Simulation summary

wurtzite AlN, Cl dopant on a N site, charge -1, spin 1/2, about Cs symmetry, nucleus: Al with 3 N at 1.89 to 1.99 Å and 1 Cl at 2.31 Å, with the most spin
functional: PBEsol on HSE06 geometries
remark: the isotropic part lacks core polarization
²⁷Al isotropic hyperfine coupling constant: 41.6 MHz
axial part b of the aluminum-27 hyperfine interaction (A∥ = A_iso + 2b): 11.0 MHz

alpha-Al2O3, C dopant on an O site, charge +1, spin 1/2, about C1 symmetry, nucleus: Al with 5 O at 1.81 to 2.06 Å, 2.41 Å from the atom with the most spin
functional: r2SCAN on HSE06 geometries
remark: this charge is never the stable one; the isotropic part lacks core polarization
²⁷Al isotropic hyperfine coupling constant: 10.4 MHz
axial part b of the aluminum-27 hyperfine interaction (A∥ = A_iso + 2b): 4.97 MHz